clean (110)-oriented molybdenum surface, one impact of a neutral 35 eV Ar atom, normally incident, aimed 0.87 Å from a top-layer Mo atom and 0.84 Å from one 2.1 Å deep, substrate temperature 0 K, depths relative to the highest substrate atom, negative above it / r²SCAN molecular dynamics (remark: one trajectory, not a mean) / potential energy gain after 1 fs -0.03 eV / potential energy gain after 6 fs -0.01 eV / potential energy gain after 11 fs 0.18 eV / potential energy gain after 16 fs 1.19 eV / potential energy gain after 21.3 fs 8.02 eV / potential energy gain after 26.4 fs 19.23 eV
NH₃/Ti₅Si₃(0001), Si/Ti-terminated surface, supercell area of 1.44 nm² / r²SCAN+rVV10//rev-vdW-DF2 (remark: not checked against measurements; a forced packing, past saturation; run without spin, with rev-vdW-DF2's change with spin added; the program warned about an electronic state) / E_ads per adsorbate at 6.9 nm⁻² (average, negative = bound) -0.83 eV
the second intermediate in the aqueous cleavage of the Si-Si bond of Si(NH2)3-SiH3 (a cluster model of silicon-rich nitride) by HF, 3 further explicit waters, etchant at 1 mol/L, associative path; at this point: adduct / B3LYP-D4/C-PCM / silicon–silicon separation along the bond to the leaving group 2.361 angstrom / Si-O bond length (entering group) 1.817 angstrom / ∠(new ligand–central atom–leaving group) 92 degrees
gas-phase dissociation TiCl2(NEt2)⁺ (rearranged) → TiCl2 + NEt2⁺ (rearranged) / ωB97M-V//ωB97X-D3(BJ) (remark: not checked against measurements) / energy change on dissociation at 0 K 0.96 eV
SiO2 on Si(001) under 1.5% biaxial compression, Si dangling bond (backed by three Si, a model of the Pb1 centre) near the interface, depth in Si = 1.0 Å, relative to interface 1 / HISS (remark: one site in one model; the same calculation in HSE06 failed its lab check) / effective Hubbard correlation energy U of the defect at charge 0 1.17 eV
4H polytype of SiC (P6₃mc) with gallium substituted for 2.08% of its silicon atoms (1.0×10²¹ dopants per cm³), charge-neutral periodic doping, hexagonal site bonded to 4 carbon atoms, cell fixed to the undoped r2SCAN lattice, dopant site symmetry 3m, no spin-orbit interaction / TASK on r²SCAN geometries (remark: the same calculation in HSE06 missed its lab check; another form is close in energy, and other methods may prefer it) / m_opt (pristine host, rigid-band model, equal hole density) 1.02 m₀ / unscreened intraband plasma energy ħω_p of the dopant-free host with the Fermi level rigidly shifted to the same hole density 1.17 eV
free-standing (111) slab of polar orthorhombic (Pca21) ZrO₂ with 5 cation layers, polar c axis, coverage of 6 H₂O per 46 Å² on each face / one-shot HSE06 on r²SCAN+rVV10 orbitals and geometries (remark: not checked against measurements; some molecules are loosely bound and turn easily; sensitive to the arrangement of H; the k-mesh can miss a band edge) / bulk-based EA of the positively polarized surface 0.22 eV / bulk-referenced electron affinity (negative polarization face) 2.96 eV
antipolar orthorhombic (Pbca) HfO2 with Si on 12.5% of the cation sites, with the dopants filling adjacent cation planes in turn, normal to the polar phase's a axis, Hf₂₈Si₄O₆₄ supercell, cell shape and volume relaxed to zero stress / r²SCAN+rVV10 / mean Bader net atomic charge on silicon 3.29 e / mean Bader net atomic charge on hafnium 2.73 e / mean Bader net atomic charge on oxygen -1.40 e
O_i in a supercell of m-HfO₂(001) between TaC(001) electrode slabs, sheet concentration of 7.5×10¹³ cm⁻² in monoclinic-phase HfO₂, located 7.9 Å from the electrode's outer atomic plane at interface 1 / r2SCAN (remark: one site in one model; the defect moves or rebonds away from this site) / defect charge state q at the Fermi level of the electrode -2 e / Bader electrons gained by the electrode from the defect -0.80 / Q_Bader(O) -1.33 e / nearest-neighbour distance of the O atom (O–Hf) 2.03 angstrom
the reaction CNH2* → NH2* + C* on Al/Sc-terminated Al3Sc(111) / rev-vdW-DF2 / stretched C-N bond length in the TS geometry (bond breaking) 2.18 angstrom / transition-state imaginary-mode wavenumber with immobile slab atoms, sign dropped 323 cm-1 / q_ads(TS), net Bader charge -2.68 e / zero-point energy contribution to the forward activation barrier -0.12 eV
gas-phase reaction AlH2(NHMe) → AlH3 + HN=CH2 / CCSD(T)//PBE0-D3(BJ) (remark: not checked against measurements; the saddle lies below the separated products) / enthalpy of activation at 298 K (one step) 165.0 kJ mol⁻¹
the gas-phase dissociative ionization e⁻ + B(SiCl3)Cl2 → BCl2⁺ + SiCl3 + 2 e⁻ / r²SCAN-D4//ωB97X-D3(BJ) (remark: not checked against measurements) / 0 K thermochemical limit for the reaction 10.88 eV
Co(0001) slab with an adatom, reaction Co* + 2 HCl(g) + NH3(g) → CoCl2(NH3)(g) + H2(g) at the added Co atom (originally bonded to 3 Co), 1.31 nm² supercell / RPBE//r²SCAN+rVV10 (remark: not checked against measurements) / energy of the overall reaction per atom removed -0.84 eV
Cu₂O(100) model of the Cu native oxide, with 5.6 bridging OH sites per nm², bis(ethylcyclopentadienyl)ruthenium adsorbed on a full inhibitor layer of acetylacetone (enol) (bound by Hacac + OH* → C5H7O2* + H2O; 2.8 per nm²), less one molecule per cell,, surface cell area 1.43 nm² / rev-vdW-DF2//r²SCAN+rVV10 (remark: not checked against measurements) / molecular E_ads, negative for exothermic adsorption -0.77 eV
gas-phase dissociative electron attachment e⁻ + AuMe(N2) → AuMe⁻ + N2 / CCSD(T)//ωB97X-D3(BJ) (remark: not checked against measurements) / 0 K thermochemical limit for the reaction -0.04 eV
O interstitial in amorphous InGaZnO₄ (cooling rate 270 K/ps), at a site where it rests at charge 0 as a peroxide ion, with O bonded to Ga at 1.84 Å, Zn at 2.01 Å, and O bonded to In at 2.13 Å, Fermi level at the conduction band minimum, against ½O2 / HISS (remark: a learned potential made the glass; not checked against measurements, and a related check on crystals missed; one site in one model) / E_f (q = 0) 1.07 eV / E_f (q = -2) -1.77 eV